Simulation summary

β-Si3N4(0001) with mixed NH2 (6.0 per nm²) and NH (6.0 per nm²) termination, reaction N-AlMeCl* + NH3 → N-AlCl(NH2)* + CH4 (co-reactant's ligand exchange; following N-H* + AlMe2Cl → N-AlMeCl* + CH4; the grafted Al is bonded to one N and two NH2 of the surface), 1.50 nm² surface cell / ωB97M-V//r²SCAN+rVV10 with a CCSD(T) cluster correction (remark: not checked against measurements) / precursor-state adsorption energy before reaction (negative = bound) -0.39 eV / ΔE_rxn from the separated reactants to the separated products -0.97 eV / E(adsorbed products) − E(separated reactants), before desorption -1.15 eV / product desorption energy 0.18 eV
gas-phase ion-pair formation e⁻ + MoMeCl4 → MoCl4⁻ + CH3⁺ + e⁻ / r²SCAN-D4//ωB97X-D3(BJ) (remark: not checked against measurements) / thermochemical threshold at 0 K 8.60 eV
Co in P63/mmc, cleavage through a sheet of Sn on Co sites in the (0001) plane, 4.78 Sn per nm² or 1 per 4 primitive cells of the plane, neutral cell, cut between atomic planes 1.98 Å apart / r²SCAN+rVV10 on rescaled PBEsol geometries (remark: not checked against measurements) / energy per unit cross-sectional area to cleave into two relaxed surfaces 3.28 J m-2
dissociation of GeHI3 into GeHI2 and I in the gas phase / B2GP-PLYP-D3(BJ)//ωB97X-D3(BJ) (remark: not checked against measurements) / bond dissociation energy at 0 K 2.56 eV
neutral P atom interacting with a neutral Te atom in vacuum, lowest state found, classical two-body scattering using the repulsive portion of V(R), COM collision energy / scalar-relativistic LDA (remark: not checked against measurements) / momentum-transfer cross section at 100 eV 4.27 Å² / momentum-transfer cross section at 300 eV 2.52 Å² / momentum-transfer cross section at 1000 eV 1.30 Å² / momentum-transfer cross section at 3000 eV 0.619 Å²
bare α-Al2O3(0001), ordered monolayer of the sulfonic acid C8H18O3S (R-SO3H → RSO3* + H*, R = octyl, H* on a surface anion) / optB88-vdW on rev-vdW-DF2 geometries (remark: this kind of calculation missed its lab check) / grafting density σ with minimum energy per molecule (σ = 2.56, 3.41 or 5.11) 3.41 molecules/nm²
ZnInGaO4 (indium gallium zinc oxide) in #160, beryllium atom occupying an indium lattice site, ordered structure, charge state -1, off-center Be, free-carrier scattering neglected, defect concentration 1 × 10²⁰ cm⁻³, 300 K, RTA / PBEsol (partly with r²SCAN force constants) + T-matrix and Boltzmann transport (remark: the same calculation in r2SCAN missed its lab check on dopants that give free carriers; the defect's scattering is probably a little low; the real, disordered material conducts heat much less well) / 50% accumulation frequency of the lattice thermal conductivity 1.3 THz / phonon mean free path Λ corresponding to a normalized cumulative thermal conductivity of 50% 250 nm
gaseous SiH3(OSiMe3), name: (trimethylsiloxy)silane / binary-encounter-Bethe (BEB) theory on Hartree-Fock orbitals with an ωB97M-V threshold (remark: not checked against measurements) / total electron ionization (EI) cross-section maximum 17.0 Å² / peak position of the electron-impact ionization cross section 73 eV
CuAl2 (copper dialuminide) in #140, gold atom occupying an aluminum lattice site / r²SCAN / Au Bader charge -1.37 e / local magnetic moment on Au 0.0 μ_B / defect relaxation volume 1.3 Å^3 / shortest gold-aluminum distance 2.60 Å / shortest gold-copper distance 2.69 Å
gas-phase reaction SiHMe3 → SiHMe2 + Me / a collision-limit estimate on PBE0-D3(BJ) (remark: not checked against measurements) / log10 of the upper limit to the high-pressure-limit rate constant (s⁻¹) at 200 °C -21.7 / log10 of the upper limit to the high-pressure-limit rate constant (s⁻¹) at 300 °C -14.6 / log10 of the upper limit to the high-pressure-limit rate constant (s⁻¹) at 400 °C -9.7
intermediate in the gas-phase oxidative addition of H2 to Ni(CO)3 to give NiH2(CO)3, singlet, both breaking and forming bonds present / PW6B95-D3(BJ)//ωB97X-D3(BJ) (ωB97X-V for some structures) (remark: not checked against measurements) / H_rel (298 K, separated reactants as zero) -11.3 kJ mol⁻¹
Al(CH3)2Cl(ads) on Al3Ta(110) with Al termination / rev-vdW-DF2 / shortest bond from adsorbate Al to surface Al 2.69 Å / d(Al_ads–Ta_surf), shortest 2.79 Å / d(C_ads–Al_surf), shortest 2.16 Å / d(Cl_ads–Al_surf), shortest 2.41 Å / longest intra-adsorbate Al-C bond length 2.29 Å / d(Al–Cl) in the adsorbate 2.37 Å
reactant complex of the gas-phase oxidative addition Rh(C2H4)Cp + H2O → RhH(C2H4)Cp(OH), multiplicity = 1 / r²SCAN-D4//ωB97X-D3(BJ) (remark: not checked against measurements) / H_rel (298 K, separated reactants as zero) -63.4 kJ mol⁻¹
ZnO (zinc oxide), zinc monovacancy, charge +1, spin 3/2, about C3v symmetry, nucleus: O with 4 Zn at 1.95 to 1.98 Å, 3.04 Å from the atom with the most spin, mean of 6 alike / HSE / atomic p spin population ρp (PAW sphere) 0.028 electrons
gas-phase reaction Li(OAc) → Li + OAc / ωB97M(2)//PBE0-D3(BJ) (remark: not checked against measurements) / BDE_298 500.2 kJ mol⁻¹
gas-phase reaction ZrCl(OMe)3 → Zr(OMe)3 + Cl / CCSD(T)//PBE0-D3(BJ) (remark: not checked against measurements) / BDE_298 496.4 kJ mol⁻¹